DFT results

formula & case & functional & remark & result \\
\hline
isolated neutral He–Bi atom pair & energies in the center-of-mass system, classical scattering by the repulsive branch of the lowest state identified & scalar-relativistic CCSD(T) & not checked against measurements & σ$_{m}$ at 100 eV 2.02 Å²; σ$_{m}$ at 300 eV 1.03 Å²; σ$_{m}$ at 1000 eV 0.436 Å²; σ$_{m}$ at 3000 eV 0.172 Å² \\
isolated neutral V–Au atom pair & energies in the center-of-mass system, classical scattering by the repulsive branch of the lowest state identified & scalar-relativistic LDA & not checked against measurements & σ$_{m}$ at 100 eV 4.27 Å²; σ$_{m}$ at 300 eV 2.75 Å²; σ$_{m}$ at 1000 eV 1.57 Å²; σ$_{m}$ at 3000 eV 0.854 Å² \\
isolated neutral B–Bi atom pair & energies in the center-of-mass system, classical scattering by the repulsive branch of the lowest state identified & scalar-relativistic ωB97M-V & not checked against measurements & σ$_{m}$ at 100 eV 2.93 Å²; σ$_{m}$ at 300 eV 1.68 Å²; σ$_{m}$ at 1000 eV 0.813 Å²; σ$_{m}$ at 3000 eV 0.366 Å² \\
isolated neutral Fe–Rh atom pair & energies in the center-of-mass system, classical scattering by the repulsive branch of the lowest state identified & scalar-relativistic CCSD(T) & not checked against measurements; less sure, as one determinant describes the pair poorly & σ$_{m}$ at 100 eV 3.68 Å²; σ$_{m}$ at 300 eV 2.39 Å²; σ$_{m}$ at 1000 eV 1.37 Å²; σ$_{m}$ at 3000 eV 0.738 Å² \\
an isolated pair of neutral Ba and W atoms & lowest electronic state found, classical scattering by the repulsive part of the potential, by centre-of-mass energy & scalar-relativistic MP2 & not checked against measurements; less sure, as one determinant describes the pair poorly & σ$_{m}$ at 100 eV 5.75 Å²; σ$_{m}$ at 300 eV 3.78 Å² \\
isolated neutral S–Ag atom pair & energies in the center-of-mass system, classical scattering by the repulsive branch of the lowest state identified & scalar-relativistic Hartree-Fock & not checked against measurements & σ$_{m}$ at 100 eV 3.80 Å²; σ$_{m}$ at 300 eV 2.36 Å²; σ$_{m}$ at 1000 eV 1.25 Å²; σ$_{m}$ at 3000 eV 0.606 Å² \\
an isolated pair of neutral O and F atoms & lowest electronic state found, classical scattering by the repulsive part of the potential, by centre-of-mass energy & scalar-relativistic CCSD(T) & not checked against measurements; the basis may hold a barely bound electron too tightly & σ$_{m}$ at 100 eV 1.33 Å²; σ$_{m}$ at 300 eV 0.751 Å²; σ$_{m}$ at 1000 eV 0.324 Å²; σ$_{m}$ at 3000 eV 0.114 Å² \\
isolated neutral Cd–Ir atom pair & energies in the center-of-mass system, classical scattering by the repulsive branch of the lowest state identified & scalar-relativistic LDA & not checked against measurements & σ$_{m}$ at 100 eV 5.40 Å²; σ$_{m}$ at 300 eV 3.55 Å²; σ$_{m}$ at 1000 eV 2.07 Å²; σ$_{m}$ at 3000 eV 1.18 Å² \\
isolated neutral Cu–Hf atom pair & energies in the center-of-mass system, classical scattering by the repulsive branch of the lowest state identified & scalar-relativistic MP2 & not checked against measurements; less sure, as one determinant describes the pair poorly & σ$_{m}$ at 100 eV 4.06 Å²; σ$_{m}$ at 300 eV 2.66 Å² \\
an isolated pair of neutral He and V atoms & lowest electronic state found, classical scattering by the repulsive part of the potential, by centre-of-mass energy & scalar-relativistic r2SCAN & not checked against measurements & σ$_{m}$ at 100 eV 1.23 Å²; σ$_{m}$ at 300 eV 0.574 Å²; σ$_{m}$ at 1000 eV 0.218 Å²; σ$_{m}$ at 3000 eV 0.0699 Å² \\
an isolated pair of neutral Ag and I atoms & lowest electronic state found, classical scattering by the repulsive part of the potential, by centre-of-mass energy & scalar-relativistic CCSD(T) & not checked against measurements; less sure, as one determinant describes the pair poorly & σ$_{m}$ at 300 eV 3.57 Å² \\
isolated neutral Si–La atom pair & energies in the center-of-mass system, classical scattering by the repulsive branch of the lowest state identified & scalar-relativistic Hartree-Fock & not checked against measurements & σ$_{m}$ at 100 eV 4.69 Å²; σ$_{m}$ at 300 eV 2.67 Å²; σ$_{m}$ at 1000 eV 1.29 Å²; σ$_{m}$ at 3000 eV 0.611 Å² \\